[DFT (r2SCAN)] SrBaNb2O6 in P4/mmm, F substituting for O (site 2 of 2), 16.7% F: mean density of states in a window of roughly ±0.4 eV centred on EF = 0.350 states/eV per atom
[DFT (r2SCAN)] Sc₄Ir₇Si₆ (scandium iridium silicide) in Im-3m, no. 229, neutral nitrogen interstitial defect (Nᵢ), 34-atom cell: mean density of states in a window of roughly ±0.4 eV centred on EF = 0.361 states/eV per atom
[WC] ordered Hf₀.₂₅Zr₀.₇₅N in Cmmm, no. 65, substitutional phosphorus impurity at the nitrogen site (P_N) (next to 2 Hf and 4 Zr), 25% P: mean density of states in a window of roughly ±0.4 eV centred on EF = 0.326 states/eV per atom
[DFT (r2SCAN)] Ti₂NbN₃ (titanium niobium nitride) in I4/mmm, no. 139, substitutional tungsten impurity at the niobium site (W_Nb), 1 in 5: mean density of states in a window of roughly ±0.4 eV centred on EF = 0.430 states/eV per atom
[rev-vdW-DF2] TaW₂C₃ (tantalum tungsten carbide) in Pm, no. 6: mean density of states in a window of roughly ±0.4 eV centred on EF = 0.467 states/eV per atom
[DFT (PBEsol)] Ba₂HfTaO₆ (barium hafnium tantalum oxide) in P4/mmm, no. 123, substitutional nitrogen impurity at the oxygen site (N_O) (next to 2 Ta), 3.33% N: mean density of states in a window of roughly ±0.4 eV centred on EF = 0.164 states/eV per atom
[DFT (PBE)] TiPdSi2 in Pmn21, Ge substituting for Si (next to 4 Pd, 4 Si and 3 Ti), 1 in 16: mean density of states in a window of roughly ±0.4 eV centred on EF = 0.453 states/eV per atom
[DFT (PBEsol)] Si₃C in P3m1, no. 156, neutral silicon-site vacancy (V_Si) (site 1 of 9), 36-atom cell: mean density of states in a window of roughly ±0.4 eV centred on EF = 0.200 states/eV per atom